Calculated properties

At the G0W0@ωB97X-D3(BJ)//ωB97X-D3(BJ) level, gaseous Bi(SiH3)3 (name: tris(silyl)bismuth) (remark: not checked against measurements) shows a binding energy of occupied level 2 (counted from the highest, with levels of like energy grouped) of 9.6 eV, a binding energy of occupied level 3 (counted from the highest, with levels of like energy grouped) of 12.3 eV, a binding energy of occupied level 4 (counted from the highest, with levels of like energy grouped) of 12.8 eV, a binding energy of occupied level 5 (counted from the highest, with levels of like energy grouped) of 13.1 eV, a binding energy of occupied level 6 (counted from the highest, with levels of like energy grouped) of 16.6 eV and a binding energy of occupied level 7 (counted from the highest, with levels of like energy grouped) of 17.6 eV. At the G0W0@ωB97X-D3(BJ)//ωB97X-D3(BJ) level, gaseous InCl3(NCMe) (name: (acetonitrile)trichloroindium) (remark: not checked against measurements) shows a binding energy of occupied level 2 (counted from the highest, with levels of like energy grouped) of 11.1 eV, a binding energy of occupied level 3 (counted from the highest, with levels of like energy grouped) of 11.4 eV, a binding energy of occupied level 4 (counted from the highest, with levels of like energy grouped) of 12.3 eV, a binding energy of occupied level 5 (counted from the highest, with levels of like energy grouped) of 13.8 eV, a binding energy of occupied level 6 (counted from the highest, with levels of like energy grouped) of 14.6 eV and a binding energy of occupied level 7 (counted from the highest, with levels of like energy grouped) of 17.0 eV. According to G0W0@ωB97X-D3(BJ)//ωB97X-D3(BJ), gaseous SnMe3(vinyl) (name: trimethyl(vinyl)tin) (remark: not checked against measurements) has a binding energy of occupied level 2 (counted from the highest, with levels of like energy grouped) of 10.1 eV, a binding energy of occupied level 3 (counted from the highest, with levels of like energy grouped) of 10.6 eV, a binding energy of occupied level 4 (counted from the highest, with levels of like energy grouped) of 13.6 eV, a binding energy of occupied level 5 (counted from the highest, with levels of like energy grouped) of 14.0 eV, a binding energy of occupied level 6 (counted from the highest, with levels of like energy grouped) of 14.3 eV and a binding energy of occupied level 7 (counted from the highest, with levels of like energy grouped) of 14.8 eV.